## Si-I, boron–aluminum complex (B_{Si}–Al_{Si}), charge -1, spin 1/2, about C3v symmetry, nucleus: Si with 3 Si at 2.34 to 2.37 Å and 1 Al at 2.46 Å, 3.99 Å from the atom with the most spin, mean of 3 alike
r²SCAN on HSE06 geometries results
remark: probably depends on the cell's size
Voronoi spin population of the atom: 0.015 electrons

## 4H-SiC, hydrogen–magnesium complex (Hᵢ–Mg_{Si}), 4H polytype, charge 0, spin 1/2, on the quasi-cubic site of Si, about C1 symmetry, nucleus: Si with 4 C at 1.85 to 1.89 Å, 1.85 Å from the atom with the most spin, the lower in isotropic coupling's size of 2 such
PBEsol on HSE06 geometries results
Voronoi spin population of the atom: 0.005 electrons